Calculated properties

Within r2SCANh, ZnSb2 (space group P21/c) is found to have a formation energy of -0.13 eV/atom.